DFT results

Compound & Symmetry & Case & Theory & Result \\
\hline
PtSi & P6$_3$mc, #186 & - & DFT-PBEsol & N(E) within ~0.2 eV of E$_F$ 0.302 states/eV per atom; mean Fermi speed 9.818 10⁵ m/s \\
Fe$_5$Mo$_3$ & Im$\bar{3}$m, #229 & +3.6% biaxial strain in the (111) plane & PW91 & N(E) within ~0.2 eV of E$_F$ 1.103 states/eV per atom; spin polarization around the Fermi energy 42.02 %; maximum atom-resolved spin moment 2.523 μ_B \\
fluorite-type LuH$_2$ & Fm$\bar{3}$m, #225 & - & WC & N(E) within ~0.2 eV of E$_F$ 0.190 states/eV per atom; mean Fermi speed 7.258 10⁵ m/s \\
HfCo$_2$PdSi$_4$ & Pm, #6 & -2.25% biaxial strain in the (010) plane, other dimensions held & DFT-PBE & N(E) within ~0.2 eV of E$_F$ 0.447 states/eV per atom; strain energy per atom 18.07 meV per atom; direction-averaged in-plane stress σ$_{ip}$ (positive for tension) -9.540 GPa \\
ZrTiN$_2$ & P4/mmm, #123 & at 1.5 GPa & DFT (r2SCAN) & N(E) within ~0.2 eV of E$_F$ 0.417 states/eV per atom; mean Fermi speed 7.281 10⁵ m/s \\
orthorhombic NiGe & Pnma & +1% biaxial strain in the (001) plane & DFT-PBEsol & N(E) within ~0.2 eV of E$_F$ 0.288 states/eV per atom; strain energy per atom 1.841 meV per atom; direction-averaged in-plane stress σ$_{ip}$ (positive for tension) 2.268 GPa \\
NiSi & Pmmn & - & DFT (LDA) & N(E) within ~0.2 eV of E$_F$ 0.264 states/eV per atom; mean Fermi speed 6.000 10⁵ m/s \\
ScAg2Mg & Fm-3m & - & revPBE & N(E) within ~0.2 eV of E$_F$ 0.721 states/eV per atom; mean Fermi speed 4.948 10⁵ m/s \\
VPtNi & Imm2, #44 & -2% uniaxial strain along [100] & DFT (LDA) & N(E) within ~0.2 eV of E$_F$ 0.742 states/eV per atom; mean Fermi speed 3.937 10⁵ m/s \\
TiPtTe$_4$ & P2/m, #10 & - & r2SCAN+rVV10 & N(E) within ~0.2 eV of E$_F$ 0.453 states/eV per atom; spin polarization around the Fermi energy 38.23 %; maximum atom-resolved spin moment 0.241 μ_B \\
GaCo$_6$InN$_2$ & P4/mmm, #123 & - & DFT-PBEsol & N(E) within ~0.2 eV of E$_F$ 0.761 states/eV per atom; spin polarization around the Fermi energy -20.71 %; maximum atom-resolved spin moment 0.767 μ_B \\
Co3NiB2 & Fmm2 & +1.5% uniaxial strain along [010] & DFT-PBE & N(E) within ~0.2 eV of E$_F$ 1.179 states/eV per atom; spin polarization around the Fermi energy -51.34 %; maximum atom-resolved spin moment 0.868 μ_B; strain energy per atom 1.449 meV per atom; uniaxial tensile stress (negative in compression) 4.108 GPa \\